PET-MAD, harmonic, on a structure that the potential relaxed and DFT didn't predicts that tetragonal W4SnB2 (space group No. 140) (element: Sn) has a single-axis rms vibrational amplitude of tin at 298 K with a machine learning interatomic potential of 0.063 angstrom.